Computed values

PtSbAs in P2_13, (001)-oriented surface, 12.4 Å film; rMS-RPBEl; ionization potential (IP): 4.7 eV
CdTe in Pbca, (001) surface, 8.0 Å film; r²SCAN+rVV10; ionization potential (IP): 5.7 eV [measured: CdTe (F-43m): ionisation energy = 5.78 eV]
Li2RaGeSe4 in I-42m, (100) surface, 3.5 Å film; MS0; ionization potential (IP): 5.7 eV
HfSeTe, neutral vacant hafnium site (next to 4 Se and 2 Te) in a sheet, 27-atom cell; r²SCAN+D3(BJ) (remark: doubtful); ionization potential (IP): 5.5 eV
barium titanium selenide Ba2TiSe4, (100)-oriented slab, about 7 Å thick (on the ordered crystal's own axes); HISS (remark: doubtful: this k-mesh is coarse for a metal); ionization potential (IP): 4.7 eV
ZnGeO3 (zinc metagermanate) in Pnma, (100)-oriented surface, 10.1 Å film; HSE12s; ionization potential (IP): 7.9 eV
ordered Hg0.5Zn0.5S0.5Se0.5 in P222_1, (110)-oriented surface, 8.1 Å film; GGA-PBEsol; ionization potential (IP): 5.7 eV
Ga6Te4SeS in Cm, sheet, 1 layer; rev-vdW-DF2 (remark: doubtful); ionization potential (IP): 5.3 eV
scandium gallium oxide ScGaO3 in C2/c, (001)-oriented surface, 10.6 Å film; r²SCAN; ionization potential (IP): 6.6 eV
HgCu2GeSTe3 in Cm, (010)-oriented surface, 8.5 Å film; HSE; ionization potential (IP): 5.6 eV
magnesium zinc phosphide MgZn2P2, (11-20)-oriented slab, about 8 Å thick (on the ordered crystal's own axes); HISS+SOC; ionization potential (IP): 5.2 eV
SnCd4S3Te2 in R3m, (11-20)-oriented surface, 8.3 Å film; HSE (remark: doubtful: this k-mesh is coarse for a metal); ionization potential (IP): 5.6 eV